Simulation summary

According to r2SCAN+rVV10, Na4SnSb3 (Pmm2) has a density of 4.60 g/cm³, an energy above competing phases of 40 meV/atom, a cohesive energy of 2.44 eV/atom and a states at Fermi level of 0.16 per eV per atom.
According to r²SCAN, Ti3Ni16Ru4P6 (Cm) has a density of 8.09 g/cm³, an energy above competing phases of 4 meV/atom, a cohesive energy of 5.17 eV/atom and a states at Fermi level of 0.51 per eV per atom.
At the r²SCAN level, KSc2F7 (Cmmm) shows a density of 3.12 g/cm³, an energy above competing phases of -23 meV/atom and a cohesive energy of 5.57 eV/atom.
At the r2SCAN+rVV10 level, WO2F2 (Fmm2) shows a density of 6.79 g/cm³ and a cohesive energy of 5.82 eV/atom.
According to vdW-DF3-opt2, TaTeSe (C2/m) has a density of 8.99 g/cm³, an energy above competing phases of 15 meV/atom and a states at Fermi level of 0.54 per eV per atom.
According to r²SCAN, Mg7Pt2C (I4/mmm) has a density of 5.46 g/cm³, an energy above competing phases of 246 meV/atom, a cohesive energy of 3.34 eV/atom and a states at Fermi level of 0.38 per eV per atom.
According to r2SCAN+rVV10, CuTh2Te6 (Pm) has a density of 7.65 g/cm³, an energy above competing phases of 17 meV/atom, a cohesive energy of 4.55 eV/atom and a states at Fermi level of 0.10 per eV per atom.
At the r2SCAN+rVV10 level, YCuTe2 (P2_1/m) shows a density of 6.17 g/cm³ and a cohesive energy of 4.41 eV/atom.
According to r2SCAN+rVV10, SrPb2Cl6 (P-62m) has a density of 5.28 g/cm³, an energy above competing phases of 11 meV/atom and a cohesive energy of 3.72 eV/atom.
According to r²SCAN, ZrNiGe (Pnma) has a density of 7.93 g/cm³, an energy above competing phases of 33 meV/atom, a cohesive energy of 5.56 eV/atom and a states at Fermi level of 0.17 per eV per atom.
At the r2SCAN+rVV10 level, CsInO2 (I-42d) shows a density of 5.66 g/cm³, an energy above competing phases of 14 meV/atom and a cohesive energy of 4.01 eV/atom.
According to r2SCAN+rVV10, Cu2AgAu7AlO2 (R3m) has a density of 14.68 g/cm³, an energy above competing phases of 42 meV/atom, a cohesive energy of 4.36 eV/atom and a states at Fermi level of 0.20 per eV per atom.
According to r²SCAN, BaPdPtO4 (Pnma) has a density of 7.68 g/cm³ and a cohesive energy of 4.68 eV/atom.
At the r²SCAN level, Zr3AsSe3 (Cm) shows a density of 6.01 g/cm³, an energy above competing phases of 71 meV/atom, a cohesive energy of 5.38 eV/atom and a states at Fermi level of 0.41 per eV per atom.
According to r2SCAN+rVV10, Pr3Pt2 (R-3) has a density of 10.11 g/cm³, an energy above competing phases of 9 meV/atom and a states at Fermi level of 0.92 per eV per atom.
According to r2SCAN+rVV10, KGeClF2 (P2_1/m) has a density of 2.91 g/cm³, an energy above competing phases of 66 meV/atom and a cohesive energy of 3.89 eV/atom.